Computed values

CoIr (space group P6$_3$/mmc), (10$\bar{1}$0)-oriented surface, 4.6 Å thin film | DFT (PBE) (remark: not the ground state; doubtful) | net magnetic moment μ: 1.08 μB/atom